rev-vdW-DF2 gives TiZrC2 (R-3m) a computed band gap of 0.00 eV.
PBEsol gives Mg4Zn3O7 (R-3m, rhombohedral) (ε_[1-100] = +1.5%, uniaxial) an electron effective mass of 0.33 m_e.
PBE gives HfWO5 (I4mm) (at 10 GPa) a lattice constant a of 5.309 Å, a lattice constant c of 8.947 Å, a density of 5.826 g/cm³, a mean distance to the nearest neighbour of 1.843 Å, a shortest distance from O to its first shell of neighbours of 1.785 Å and a longest distance from O to its first shell of neighbours of 1.983 Å.
PBEsol predicts that NiCu2Zn (P4/mmm) (+0.8% biaxial strain in the (001) plane) has a strain normal to the (001) plane of -0.969 %.
PET-MAD-S 1.6+D3(BJ) (machine-learned potential) gives TiSi4C5 (R3m) (-1% biaxial strain in the (0001) plane) a volume of 10.6 Å³/atom.
rev-vdW-DF2 predicts that MgZnSSe (R3m) (on the lattice of CdZnSSe) has a computed smallest direct gap of 1.574 eV.
PBE predicts that wurtzite InAs ((0001) plane strained biaxially by -1.5%) has a lowest optical phonon at the zone centre (negative if imaginary) of 37.15 cm⁻¹.
PBEsol predicts that WTiO4 (Cmmm) has a density of states within about 0.2 eV of the Fermi level of 0.590 states/eV per atom.
PBEsol predicts that Ga3Al3As5P (P3m1, trigonal) has a volume of 22.7 Å³/atom.
PBE+D3(BJ) gives TaWSe4 (P-6m2, hexagonal) (ε_[11-20] = +1%, uniaxial) a density of states within about 0.2 eV of the Fermi level of 0.435 states/eV per atom, an energy relative to the unstrained cell of 0.958 meV/atom and a uniaxial stress, positive in tension of 1.564 GPa.
vdW-DF-cx predicts that wolframite-type ScTaO4 ((100) plane strained biaxially by +1.6%, remaining dimensions unchanged) has a computed smallest direct gap of 3.983 eV.
r2SCAN predicts that GaInN2 (P-4m2) (at 1.5 GPa) has a lattice constant a of 3.330 Å, a lattice constant c of 4.779 Å, a density of 6.662 g/cm³, a mean distance to the nearest neighbour of 2.010 Å and a mean distance from the N site to its 4 nearest neighbours of 2.052 Å.